1. half-Heusler TiIrAs(1 1 0) surface: DFT-r2SCAN E_surf 1.90 J m-2